Calculated properties

We ran MACE-MPA-0 (machine-learned potential) on VWRhAg (Pmmm, No. 47) (remark: doubtful: it relaxed to a cell whose proportions differ from the given one's by over 8%) and found that its compression modulus is 204 GPa. We ran HSE06 on NiPtAs2 (P-3m1, No. 164) and found that its compression modulus is 155 GPa. When LiLuS2 (R-3m, No. 166) is calculated with PET-OMat-S (machine-learned potential), the compression modulus is 51 GPa. We ran HSE06 on V5Zn (Cmmm, No. 65) and found that its compression modulus is 180 GPa. We ran optPBE-vdW on FrCdI2Cl (P4/mmm) and found that its compression modulus is 23 GPa. When La6Sb3SeS2 (C2/m, No. 12) is calculated with MACE-MPA-0 (machine-learned potential), the compression modulus is 60 GPa. When MgCd2ZnTe4 (Cm) is calculated with MACE-MPA-0+D3(BJ) (machine-learned potential), the compression modulus is 42 GPa. We ran PET-OMat-S (machine-learned potential) on W2TaMo3 (P4mm, No. 99) and found that its compression modulus is 257 GPa. When In6P5As (P-4m2, No. 115) is calculated with GFN1-xTB (tight binding), the compression modulus is 65 GPa. When PdNi2Ga (P4/mmm, No. 123) is calculated with GGA-PBEsol, the compression modulus is 198 GPa. We ran MACE-MPA-0 (machine-learned potential) on Rh3Pd2PtO6 (C2/m, No. 12) and found that its compression modulus is 130 GPa. When Mg3Hg3S4Se2 (P3m1, No. 156) is calculated with GGA-PBEsol, the compression modulus is 54 GPa. When Ca2As3PN8 (P1) is calculated with GGA-PBEsol, the compression modulus is 72 GPa. We ran PET-OMAD-S (machine-learned potential) on MgHg2Zn2Te5 (Imm2, No. 44) and found that its compression modulus is 42 GPa. We ran HSE12 on CdGaAlSSe3 (P1, No. 1) and found that its compression modulus is 38 GPa. We ran rev-vdW-DF2 on Pb5SnTe6 (C2/m, No. 12) and found that its compression modulus is 39 GPa. When TaCu2Al (P4/mmm) is calculated with SevenNet-l3i5 (machine-learned potential), the compression modulus is 155 GPa. When LuGeS (P4/nmm) is calculated with HISS, the compression modulus is 92 GPa. We ran HSE06 on Fr2TlScCl6 (Fm-3m) and found that its compression modulus is 18 GPa. When ordered InP0.5Sb0.5 (C2/m, No. 12) is calculated with BEEF-vdW, the compression modulus is 50 GPa. We ran PET-OMAD-S (machine-learned potential) on HfVInC (P-3m1) and found that its compression modulus is 133 GPa. We ran PET-MAD-S 1.6 (machine-learned potential) on MoRhCu2 (P4/mmm, No. 123) (remark: doubtful: the cell is unstable against strain in DFT) and found that its compression modulus is 182 GPa. When CuAlSTe (I212121, No. 24) is calculated with PET-MAD-S 1.6 (machine-learned potential), the compression modulus is 65 GPa. When Ru2Ga3 (I4/mmm, No. 139) is calculated with GGA-PBEsol, the compression modulus is 192 GPa.